compound; symmetry; method; real part of the dielectric constant at a wavelength of 633 nm; ε″(633 nm)
BaCu2Sn; R-3m, no. 166; r²SCAN; -0.15; 14
LaMgCu; P-62m; r²SCAN; -9.2; 15
YRuIn2; Cmcm; r²SCAN; 7.0; 19
Y4AgIn; P4/mmm, no. 123; r²SCAN; -1.1; 14
CaLa5Ga6; Cmmm, no. 65; r²SCAN; -6.1; 30
Mn2Al3; I4/mmm; r²SCAN; -3.3; 26
Hf2Se3; C2/c; r²SCAN; -1.3; 4.2
CaRh2PdGa4; R-3m, no. 166; r²SCAN; -7.8; 15